InScAl2N4 (space group P3m1) by LDA -> electron effective mass 0.27 mₑ